BiNiO3 (P4mm, tetragonal), at 6 GPa | GGA-PBE | N(E) within ~0.2 eV of E_F 0.287 states/eV per atom